Within r2SCAN meta-GGA, a Cr interstitial (Cr$_{\mathrm{i}}$) in ferroelectric LN (remark: a lower state may be missing; this charge state isn't settled) is found to have a local magnetic moment on the Cr atom in charge state +2, within its PAW sphere of 2.17 μB. Cr on Al's site in Al7BN8 in Cm (an ordered alloy, on the 4b site with 4 N neighbours at a mean 1.90 Å) was studied in r2SCAN meta-GGA, where its local magnetic moment on the Cr atom in charge state +1, within its PAW sphere equals 1.80 μB, its local magnetic moment on the Cr atom in charge state 0, within its PAW sphere equals 2.55 μB and its local magnetic moment on the Cr atom in charge state -1, within its PAW sphere equals 2.99 μB.